DFT results

PBE gives rhombohedral Li1 Nb1 S3 [No. 161] a V/N of 19.6 Å^3/atom.
PBEsol gives Cd substituting for Ga (Cd_Ga) (site 1 of 2) in rhombohedral Ga2 In1 O6 Sc1 [No. 146] (1 in 8) a total spin moment ms of the cell of 0.999 Bohr magnetons and a maximum local spin moment of 0.098 Bohr magnetons.
LDA predicts that B1 tantalum monocarbide (110) (7.9 Å film) has a work function Φ of 4.09 eV. Measurements on TaC (Fm-3m) find a work function of 3.8 eV.
r2SCAN predicts that anti-CdI2-type dititanium oxide (10-10) [No. 164] (10.3 Å film) has a DOS within ~0.2 eV of EF of 1.200 states/eV per atom.
r2SCAN+rVV10 gives Ta substituting for Zr (Ta_Zr) (site 2 of 2) in orthorhombic ordered Hf0.5Zr0.5H2 [No. 74] (1 in 4) a ΔE_sub of 1.82 eV.
PBE0 gives orthorhombic ordered Sc0.5In0.5N [No. 59] a calculated bandgap of 3.64 eV.
PBE+D3(BJ) predicts that tetragonal S16 Si4 Sn1 Ti3 [No. 119] has a ΔEf of -0.79 eV atom⁻¹.
PBEsol predicts that a neutral F vacancy (V_F) (10-fold site) in rhombohedral ordered Ca0.5Sr0.5F2 [No. 166] (24-atom cell) has a total spin moment ms of the cell of 1 Bohr magnetons and a maximum local spin moment of 0.041 Bohr magnetons.
PET-OMat-S (machine-learned potential) gives cubic strontium fluoride (111) (6.8 Å film) a surface energy σ of 0.35 J m⁻². Experiment gives the (111) surface of SrF2 (Fm-3m) a surface energy of 0.356 J/m² (single crystal, (111) face, cleavage).
PW91 predicts that rhombohedral Cd1 S1 Se1 Zn1 [No. 160] (remark: doubtful: it includes the strain energy of another functional's geometry) has a ΔEf of -0.68 eV atom⁻¹.
PBEsol gives a neutral O interstitial (O_i) in orthorhombic Ga4 In2 P3 Sb3 [No. 25] (24-atom cell, from the pure elements) a ΔEf of -1.79 eV.
r2SCAN+D3(BJ) predicts that an ultrathin sheet of monoclinic C2 Ge1 O4 Si3 [No. 5] (1 layer) (remark: doubtful) has an E_vac − E_CBM of 4.15 eV.
r2SCAN predicts that orthorhombic ordered Zr0.5Ti0.5Sn (100) [No. 31] (4.2 Å film) (remark: doubtful: it includes the strain energy of another functional's geometry) has a surface energy σ of 1.10 J m⁻².
PBE+D3(BJ) gives an ultrathin sheet of orthorhombic S1 Se1 Sn1 [No. 31] (1 layer) an ionization energy of 6.13 eV.
PBE predicts that orthorhombic Ge2 Pb2 S1 Se1 Te2 [No. 25] has a V/N of 29.2 Å^3/atom.
r2SCAN predicts that Cr substituting for Si in sillimanite (Al2SiO5) [Pnma] (1 in 4) has a total spin moment ms of the cell of 1.999 Bohr magnetons and a maximum local spin moment of 1.837 Bohr magnetons.
PBEsol gives alpha-copper indium diselenide (110) (8.2 Å film) an E_vac − E_CBM of 4.39 eV. Experimentally, CuInSe2 (chalcopyrite, I-42d) has an electron affinity of 4.6 eV (300 K).
TPSS gives NbW3S4Se4 [Pm] (remark: doubtful) a DOS within ~0.4 eV of EF of 0.249 states/eV per atom.
PBE predicts that Hg2ZnTe3 [C2] has a calculated largest gap near EF of 0.642 eV and a calculated E_LUMO − E_HOMO of 0.642 eV.
PBEsol gives orthorhombic Mg2 O3 Zn1 (001) [No. 71] (13.6 Å film) (remark: doubtful: it includes the strain energy of another functional's geometry) a surface energy σ of 2.16 J m⁻².
PBE+U gives a (100) slab of monoclinic sodium cuprate(III) [No. 12] (11.5 Å film) a calculated Eg (direct) of 0.973 eV.
PBE predicts that cubic Ga1 S8 W4 [No. 216] has a length of lattice vector a of 9.804 Å, a crystallographic density Dx of 7.483 g cm⁻³, a mean NN distance of 2.346 Å and a shortest interatomic contact of 2.317 Å.
SevenNet-l3i5 (machine-learned potential) predicts that Ag substituting for Co (Ag_Co) in CsCl-type SiCo (1 in 16) has a ΔE_sub of 3.56 eV.
optB88-vdW gives As substituting for S (As_S) in trigonal Pb3 S2 Se1 [No. 164] (1 in 8) (remark: doubtful) a ΔE_sub of 1.97 eV.